Calculated properties

crystal & space group & case & functional & remark & result \\
\hline
C$_2$H$_2$* dissociation to 2 CH* on Rh(111) pre-covered with 11.9 O atoms/nm² & - & 1.01 nm² cell & optB88-vdW//rev-vdW-DF2 & not checked against measurements; the layer rearranges into a higher form than its reference, and a lower one may exist & reaction energy E$_{rxn}$, non-interacting separate adsorbates 0.09 eV \\
gas-phase reaction [AlH2(NEtMe)]2 → 2 AlH2(NEtMe) & - & - & a collision-limit estimate on ωB97M(2)//PBE0-D3(BJ) & not checked against measurements & log10 of the upper limit to the high-pressure-limit rate constant (s⁻¹) at 200 °C -4.4; log10 of the upper limit to the high-pressure-limit rate constant (s⁻¹) at 300 °C 0.0; log10 of the upper limit to the high-pressure-limit rate constant (s⁻¹) at 400 °C 3.1 \\
CHCHCHC(ads) → CCHCHC(ads) + H(ads) on Al-terminated γ-TiAl(110) & - & - & optB88-vdW//rev-vdW-DF2 & not checked against measurements & reaction energy E$_{rxn}$, non-interacting separate adsorbates -0.35 eV \\
β-Ga$_2$O$_3$ & - & hydrogen in an interstitial position complexed with a germanium substitutional on gallium (H$_\text{i}$–Ge$_\text{Ga}$), charge 0, at a 4-fold site of Ga, C1 symmetry, local vibrational mode: the 2nd highest of 3, mainly a stretch of Ga-H & HSE06 at r2SCAN's lattice & - & harmonic vibrational frequency 1381 cm-1 \\
hydrogenated amorphous silicon carbonitride (SiCN:H) with 21% H (modelled as Si46N32C26H28) & - & reaction Si-H + NH3 → Si-NH2 + H2 of one molecule with one Si-H bond, at one 1.49 Å bond picked for a low product, with the attacked Si bonded to 1 H, 2 N and 1 C, and the leaving H to 1 Si & PBE0-D3(BJ) on r2SCAN+rVV10 geometries & barely checked against measurements; the glass is a bond-switching model; this glass's gap and easiest reactions may be those of defects; probably about 0.2 eV too low, to judge by coupled cluster on molecules & ΔE‡ (relative to the separated gas molecule and glass) 0.90 eV; activation energy relative to the molecule's lowest-energy state next to the bond 1.33 eV \\
ion-pair production in the gas phase (e + ZrClI → ZrCl⁺ + I⁻ + e) & - & - & ωB97M-V//ωB97X-D3(BJ) & not checked against measurements & 0 K thermochemical threshold energy 7.41 eV \\
SiH$_2$CH$_3$* → SiHCH$_3$* + H* on W(110) & - & - & optB88-vdW//rev-vdW-DF2 & not checked against measurements & reaction energy E$_{rxn}$, non-interacting separate adsorbates -0.33 eV \\
SiMe3(NHSiMe3) adsorbed on fluorinated wurtzite ZnO(10-10), with 11.9 F per nm² & - & coverage 0.50 per nm², intact & r2SCAN+rVV10 & the surface is metastable, as it has a lower form; a bond of the surface opens & shortest bond length between an N atom of the adsorbate and an Zn atom of the surface 2.02 Å; largest-magnitude change in Si-N bond length on adsorption (signed) 0.087 Å; largest-magnitude change in Si-C bond length on adsorption (signed) -0.016 Å; largest-magnitude change in N-H bond length on adsorption (signed) 0.013 Å \\
I in place of one Nb atom in the top plane of the Nb(110) surface & - & I relaxes off the site & RPBE on rescaled rev-vdW-DF2 geometries & the same calculation in rev-vdW-DF2 missed its lab check on pure metals & I-for-Nb substitutional energy with μ(I) = E(HI, gas) − ½E(H$_2$, gas) and μ(Nb) = E(solid Nb) per atom -1.27 eV; E$_{segr}$ from a like site at 4.6 Å depth to this site (negative if exothermic) -2.92 eV \\
MgO & Fm-3m & interstitial O, in its lowest form at each charge & DD-r2SCAN & not checked against measurements & defect relaxation volume in charge state -2 at E$_F$ = E$_{VBM}$ 28.0 Å3; defect relaxation volume in charge state -2 at E$_F$ = E$_{CBM}$ 7.2 Å3; change in formation energy per unit tensile biaxial strain in the (001) plane for charge state -2 with the Fermi level at the valence band maximum -442 meV/%; strain sensitivity of the charged-state formation energy at the VBM, q = -2, uniaxial tensile stress along [110], signed per unit tensile strain -207 meV/% \\
dmbd adsorbed on Ru(10-11) & - & dmbd: 2,3-dimethylbutadiene & rev-vdW-DF2 & this method missed its lab check on binding energies & ΔG of adsorption at 200 °C and a pressure of 10 Pa, harmonic adsorbate model -1.38 eV; ΔG of adsorption at 300 °C and a pressure of 10 Pa, harmonic adsorbate model -1.09 eV; ΔG of adsorption at 400 °C and a pressure of 10 Pa, harmonic adsorbate model -0.80 eV \\
Pca2_1 ZrO$_2$ (001) slab in vacuum (2 cation layers) & - & polar axis c, with 2 H2O taken up on each face per 27 Å² cell, faces named by its polarization as cut & LDA on r2SCAN+rVV10 geometries & not checked against measurements & parent bulk phase energy with the monoclinic (P21/c) bulk set to zero 40.1 meV per cation \\
HfSi(111) slab & No. 62 & outer planes as cut: Si/Si/Hf/Si at depths of 0.0/0.4/1.0/1.2 Å, axes: 6.9 × 3.8 × 5.2 Å & optB88-vdW//rev-vdW-DF2 & not checked against measurements & surface energy γ (at mid-range chemical potentials) 1.82 J m⁻² \\
reaction Ir(acac)* + O* → Ir(CH3C(O)CC(CH3)O)* + OH* on Ir(211) & - & acac: acetylacetonate & harmonic transition-state theory on r2SCAN+rVV10//rev-vdW-DF2 & the same calculation in rev-vdW-DF2 missed its lab check on barriers & log10(k$_f$/s⁻¹) at 200 °C, per site at unit coverages -4.3; log10(k$_f$/s⁻¹) at 300 °C, per site at unit coverages -1.2; log10(k$_f$/s⁻¹) at 400 °C, per site at unit coverages 1.0; log₁₀(k_−1/s⁻¹), reverse step, per site with θ = 1 for each reacting adsorbate, T = 300 °C -2.4 \\
Si-terminated MnP-type RhSi(011) with one Si atom replaced by Hf at a depth of 1.4 Å & - & axes b < a < c & BEEF-vdW on rescaled rev-vdW-DF2 geometries & the same calculation in rev-vdW-DF2 missed its lab check on pure metals; a whole plane shifted sideways, so it may depend on the slab's size; reference state: a whole plane shifted sideways, so it may depend on the slab's size & E$_{segr}$ from a like site at 4.2 Å depth to this site (negative if exothermic) -0.16 eV \\
MoOI$_4$ adsorbate on Mo(321) & - & - & detailed balance with unit sticking on optB88-vdW//rev-vdW-DF2 & the same calculation in rev-vdW-DF2 missed its lab check on binding energies; some starts fell apart, so it may be short-lived & log10 k$_{des}$(200 °C) in s⁻¹ -68.4; log10 k$_{des}$(300 °C) in s⁻¹ -53.3; log10 k$_{des}$(400 °C) in s⁻¹ -42.7 \\
supported Cu_6 cluster on bare InP(110) & - & lowest form found, unreacted with the surface & HSE06+D3(BJ)//r2SCAN+rVV10 & the same calculation in r2SCAN+rVV10 missed its lab check; may include a change of the surface itself; an atom lies within the surface; rests on an intact structure that is metastable against reacting with the surface; the program warned about an electronic state & average energy per atom needed to remove all atoms of the cluster from the surface to vacuum as free atoms 2.85 eV; dissociation energy into adsorbed 4-atom and 2-atom clusters -0.25 eV \\
reaction NiCp(NO)* → Ni(Cp)* + NO* on Si-terminated NiSi2(111) & - & - & harmonic transition-state theory on rev-vdW-DF2 & this method missed its lab check on barriers; the surface itself rearranges & log₁₀(k_−1/s⁻¹), reverse step, per site with θ = 1 for each reacting adsorbate, T = 300 °C 6.3 \\
Tl$_{11}$Cd$_2$Cs$_5$ & No. 38 & r2SCAN structure, axes a < c < b & HSE06 + Boltzmann transport with a constant mean free path & the same calculation in r2SCAN missed its lab check; so anisotropic that a polycrystal's value can lie far from the mean & ordinary low-field Hall coefficient R$_H$ for B ∥ a at 295 K (negative for electrons) 139 ×10⁻¹⁰ m³/C; weak-field ordinary Hall coefficient at 295 K with the magnetic field along the b axis 74.9 ×10⁻¹⁰ m³/C; ordinary Hall resistivity per unit field ρ$_H$/B at 295 K for weak B along c (negative for electron-like conduction) 58.6 ×10⁻¹⁰ m³/C; direction-averaged ordinary low-field Hall coefficient R$_H$ at 295 K (negative for electrons) 90.8 ×10⁻¹⁰ m³/C \\
sublimation of 1/2 mol of solid Mo$_2$O$_2$Cl$_8$ to give 1 mol of gaseous MoCl$_4$O & - & molecular crystal, space group P-1, 1 formula unit per primitive cell & rev-vdW-DF2 & this method missed its lab check on differences between like compounds; probably too high, as the crystal has no thermal expansion or disorder & sublimation entropy ΔS$_{sub}$ at 298 K and 1 bar 186 J/(mol K) \\
stepped (000$\bar{1}$) surface of 4H-SiC (bilayer step height), all other surface sites capped by H & - & reaction CH3* → CH2* + H* (decomposition of an adsorbed fragment; the group's H moves to a surface Si atom that is two bonds from its site) at two neighbouring atoms of a step's edge (Si-CH3 and bare Si), 2.62 nm² cell & transition-state theory on ωB97M-V//r2SCAN+rVV10 & r2SCAN+rVV10 missed its lab check on barriers & lg(k/s⁻¹) at 1100 °C 7.9; lg(k/s⁻¹) at 1350 °C 8.7; lg(k/s⁻¹) at 1600 °C 9.3 \\
zinc-blende AlAs & No. 216 & lithium in an interstitial position (Li$_\text{i}$) & HSE06 + a hydrogenic model with r2SCAN's band mass & a lower state may be missing; this method missed its lab check & charge-state transition level (+/0) referenced to the VBM 2.05 eV; charge-state transition level (+/0) under the CBM 0.04 eV \\
underdense amorphous InGaZnO$_4$ of density 4.75 g/cm³ & - & O atom (neighbours Ga at 1.86 Å (which has 4 O), In at 2.10 Å (3 O), In at 2.19 Å (6 O); 2.96 Å from the defect) at an O vacancy holding one H (charge 0; as H on metal; the missing O was bonded to 2 In and 1 Zn; nearest metals Zn at 1.7 Å, In at 2.3 Å, In at 2.4 Å, Ga at 3.2 Å and Ga at 3.7 Å) & LAK on r2SCAN geometries & a learned potential made the glass; this form is never the stable one in HSE06 & l = 0 component of the spin population in the atom's PAW augmentation sphere 0.009 electrons; p-orbital spin population in the atom's PAW sphere 0.052 electrons \\
gas-phase reaction SnH3(OEt) → SnH2(OEt) + H & - & - & a collision-limit estimate on PBE0-D3(BJ) & not checked against measurements & log10 of the upper limit to the high-pressure-limit rate constant (s⁻¹) at 200 °C -15.8; log10 of the upper limit to the high-pressure-limit rate constant (s⁻¹) at 300 °C -10.0; log10 of the upper limit to the high-pressure-limit rate constant (s⁻¹) at 400 °C -6.0 \\